Calculated properties

PBEsol gives Pd₂Te₂SeS (Pm) a density of states within about 0.2 eV of the Fermi level of 0.449 states/eV per atom, a shear modulus (Hill average) of 27.54 GPa, a Young's modulus (Hill average) of 73.70 GPa, a Drude plasma energy (mean over directions) of 4.822 eV, a resistivity times mean free path, ρλ (mean over directions) of 14.44 10⁻¹⁶ Ω m² and a Poisson's ratio (Hill average) of 0.338.

PBEsol gives MgZn₂Hg₃Se₄Te₂ (Cm) (remark: doubtful: the gap is so narrow that the bands may be inverted) a hole mass (harmonic mean over directions) of 0.080 m_e.